Ag at the Σ9 (221)[1-10] symmetric tilt grain boundary in bcc Mo, substituting for Mo 0.8 Å from the boundary plane, one solute atom per 0.89 nm²
functional: DFT-r2SCAN
remark: this method missed its lab check
segregation energy from a substitutional site in bulk Mo (negative if bound): -1.13 eV